Simulation summary

NaIH6 (R-3m)
functional: vdW-DF-C09
hole mass (harmonic mean over directions): 0.559 m_e

LiCuAl2SeTe3 (P1)
functional: TASK
hole mass (harmonic mean over directions): 0.700 m_e

ordered Cs2AuP0.5As0.5 (Amm2)
functional: MS1
hole mass (harmonic mean over directions): 0.927 m_e

ordered PbS0.25Se0.5Te0.25 (Cmmm)
functional: HISS
remark: doubtful
hole mass (harmonic mean over directions): 0.125 m_e

CaOCl (C2/m)
functional: r2SCAN+D3(BJ)
remark: doubtful
hole mass (harmonic mean over directions): 2.435 m_e

TlGaSSe (P63mc)
functional: r2SCAN+D3(BJ)-ATM
hole mass (harmonic mean over directions): 0.588 m_e

ordered Cs0.5Na0.5MgAs (P4mm)
functional: r2SCAN+D4
hole mass (harmonic mean over directions): 0.634 m_e

CsNaCdSe2 (I-4m2)
functional: SCAN+rVV10
hole mass (harmonic mean over directions): 0.596 m_e

Ag2CdZrO4 (I-4)
functional: AK13
remark: doubtful
hole mass (harmonic mean over directions): 3.009 m_e

In2Al4AsPSb4 (Cm)
functional: HISS+SOC
hole mass (harmonic mean over directions): 0.163 m_e

ordered Mg0.5Cd0.5SnO3 (Pm)
functional: LDA
remark: doubtful
hole mass (harmonic mean over directions): 1.614 m_e

ordered Sr2Zn0.5Cd0.5PAs (Pm)
functional: TASK
hole mass (harmonic mean over directions): 0.287 m_e

LiSb3O4I2 (Amm2)
functional: AK13
hole mass (harmonic mean over directions): 0.862 m_e

Zn7SeS5Te (Cm)
functional: r2SCAN+D3(BJ)-ATM
hole mass (harmonic mean over directions): 0.400 m_e
energy of mixing from Zn7Se6Te and Zn7S6Te in the Imm2 structure: 1.937 meV/atom

LuInN2 (I41/amd)
functional: GGA-PBEsol
remark: doubtful
hole mass (harmonic mean over directions): 0.400 m_e

chalcopyrite BeGeN2
functional: r²SCAN
hole mass (harmonic mean over directions): 0.524 m_e

CaPb2Br6 (R-3m)
functional: SOGGA
remark: doubtful
hole mass (harmonic mean over directions): 1.113 m_e

LaCdAsO (P4/nmm)
functional: GGA-PBEsol
hole mass (harmonic mean over directions): 0.289 m_e
shear modulus (Hill average): 38.96 GPa
Young's modulus (Hill average): 98.68 GPa
elastic constant C11: 157.2 GPa
elastic constant C12: 41.17 GPa

Ca5Au2O8 (I4/mmm)
functional: SG4
hole mass (harmonic mean over directions): 1.545 m_e

BaRhO6I (P312)
functional: SCAN+rVV10
hole mass (harmonic mean over directions): 3.697 m_e

ordered KI1.5Cl0.5 (P-1)
functional: r²SCAN
remark: doubtful
hole mass (harmonic mean over directions): 1.173 m_e

CsCuC2 (P4/mmm)
functional: HISS+SOC
remark: doubtful
hole mass (harmonic mean over directions): 0.943 m_e

Na2CdTe2 (P3m1)
functional: r²SCAN
hole mass (harmonic mean over directions): 0.338 m_e

CaSb2S4 (R-3m)
functional: rev-vdW-DF2
hole mass (harmonic mean over directions): 0.710 m_e
shear modulus (Hill average): 24.14 GPa
Young's modulus (Hill average): 59.78 GPa
elastic constant C11: 93.35 GPa
elastic constant C12: 27.76 GPa

ordered Cs0.5K1.5AuBi (Pm)
functional: MGGAC
remark: doubtful
hole mass (harmonic mean over directions): 0.978 m_e

CsKHgTe (F-43m)
functional: MS-B86bl
remark: doubtful
hole mass (harmonic mean over directions): 1.092 m_e

ordered MgSi0.5Ge0.5P2 (I-4)
functional: SG4
hole mass (harmonic mean over directions): 0.339 m_e
shear modulus (Hill average): 29.07 GPa
Young's modulus (Hill average): 76.98 GPa
elastic constant C11: 117.4 GPa
elastic constant C12: 54.63 GPa

CaGa2SiN4 (I-42m)
functional: r2SCAN+D3(BJ)
hole mass (harmonic mean over directions): 1.014 m_e

CsRbCa2Bi2 (P4mm)
functional: GGA-PBEsol
remark: doubtful
hole mass (harmonic mean over directions): 2.461 m_e

BeOsSi (I4mm)
functional: mBJ
remark: doubtful
hole mass (harmonic mean over directions): 0.189 m_e

Na2BiH (I4mm)
functional: r²SCAN
hole mass (harmonic mean over directions): 0.275 m_e

SrMgNH (R3m)
functional: r2SCAN-L
remark: doubtful
hole mass (harmonic mean over directions): 1.761 m_e